First-principles data

Compound & Symmetry & Functional & Result & lab value \\
\hline
galena (lead sulfide) & - & r²SCAN0 & computed band gap 1.55 eV & band gap = 0.42 eV (NaCl type) \\
potassium hexaboride (KB$_{6}$) & Pm$\bar{3}$m & r2SCAN & cohesive energy 5.51 eV per atom & - \\